Computed values

monoclinic CdHg2Zn3Se3S3 in Cm, (1+1) SL / DFT (r2SCAN) / heat of formation -0.60 eV per atom
3R-MoSSe / PET-OMAD-S+D3(BJ) (machine-learned potential) / heat of formation -0.90 eV per atom
NaBiTe2 in P3m1 / DFT (r2SCAN) / heat of formation -0.49 eV per atom
Nb2SSeTe2 in P3m1 / DFT (r2SCAN) (remark: doubtful: it includes the strain energy of another functional's geometry) / heat of formation -0.81 eV per atom
defect chalcopyrite CdAl2S4 in I-4 / PBE+D3(BJ) (remark: doubtful: it includes the strain energy of another functional's geometry) / heat of formation -1.05 eV per atom
PrSbTe in P4/nmm / DFT (PBEsol) / heat of formation -1.17 eV per atom
tetragonal Li2InSb in P4/mmm / MS2 (remark: doubtful: it includes the strain energy of another functional's geometry) / heat of formation -0.35 eV per atom
monoclinic PtPdTe2Se2 in P2, (2+2) SL / DFT (PBE) (remark: doubtful: it includes the strain energy of another functional's geometry) / heat of formation -0.32 eV per atom
GeBiSbSe4, freestanding sheet / PET-OMAD-S (machine-learned potential) (remark: doubtful: it includes the strain energy of another functional's geometry) / heat of formation -0.26 eV per atom
orthorhombic TiMo2RuCN in Pmm2, (2+2) SL / DFT (PBEsol) / heat of formation -0.41 eV per atom
orthorhombic ordered Ga0.75Al0.25As in Amm2 / DFT (r2SCAN) / heat of formation -0.50 eV per atom
orthorhombic CoNiGeSi in Pmn21, (2+2) SL / PET-OMat-S (machine-learned potential) / heat of formation -0.37 eV per atom